DFT results

Q: What does r²SCAN+rVV10 give for initially bare Ru(0001), after adsorbing 1.3 N per nm² (0.76 nm² cell) (remark: this method missed its lab check on level shifts)?
A: The work function (WF) is 5.19 eV and the change in work function from the unmodified surface is 0.11 eV.

Task: estimate the r²SCAN result for an unsupported Ø 1.18 nm nanowire with [111] axial orientation, made of molybdenum (Mo) (space group #229) (19 atoms per unit cell) (remark: this method missed its lab check on elements' work functions).
Answer: WF 4.32 eV